HSE predicts that the H_i–Zr_Hf center in monoclinic hafnium dioxide [P21/c, #14] (charge 0, spin 1/2, about C1 symmetry, nucleus: Zr with 7 O at 2.14 to 2.25 Å and 1 H at 2.34 Å, part of the defect and with the most spin) (remark: this charge is never the stable one) has a Voronoi spin population of the atom of 0.480 electrons, a s contribution to the site's PAW-sphere spin magnetisation of 0.040 electrons, an integrated d spin density inside the atomic PAW sphere of 0.361 electrons and a f-projected spin magnetization within the atom's PAW sphere of 0.001 electrons.
HSE predicts that the F_C–As_Si center in 4H-carborundum (4H polytype, charge +1, spin 1/2, on the hexagonal site of Si and the quasi-cubic site of C, about C1 symmetry, nucleus: F with 2 Si at 1.77 Å, part of the defect, 2.59 Å from the atom with the most spin) has a Voronoi spin population of the atom of 0.068 electrons, a s contribution to the site's PAW-sphere spin magnetisation of 0.004 electrons and a PAW-sphere p spin population of the atom of 0.015 electrons.
r2SCAN on HSE06 geometries predicts that the O_i–Nb_Zr center in baddeleyite (zirconium oxide) (charge -2, spin 1/2, about C1 symmetry, nucleus: Nb with 8 O at 2.04 to 2.39 Å, part of the defect and with the most spin) has a Voronoi spin population of the atom of 0.747 electrons.
r2SCAN on HSE06 geometries gives the Se_Si–Ga_Si center in elemental silicon (Si) (charge 0, spin 1/2, about C3v symmetry, nucleus: Ga with 3 Si at 2.38 Å and 1 Se at 2.63 Å, part of the defect, 4.11 Å from the atom with the most spin) (remark: probably depends on the cell's size) a Voronoi spin population of the atom of 0.024 electrons.